When an ordered monolayer of the sulfonic acid C4H10O3S (R-SO3H → RSO3* + ½ H2, R = butyl) on bare Cu(111) surface (Γ = 4.55 molecules nm⁻², 1/cell) is calculated with r2SCAN+rVV10 on rev-vdW-DF2 geometries (remark: this kind of calculation missed its lab check; such changes were mostly too negative), the change in work function after coating (Δφ) is -0.18 eV. We ran r2SCAN+rVV10 on rev-vdW-DF2 geometries on an ordered monolayer of the phosphonic acid C8H19O3P (R-PO(OH)2 → RPO3H* + ½ H2, R = octyl) on bare Mo(110) surface (Γ = 3.58 molecules nm⁻², 1/cell) (remark: this kind of calculation missed its lab check; such changes were mostly too negative) and found that its change in work function after coating (Δφ) is -1.90 eV.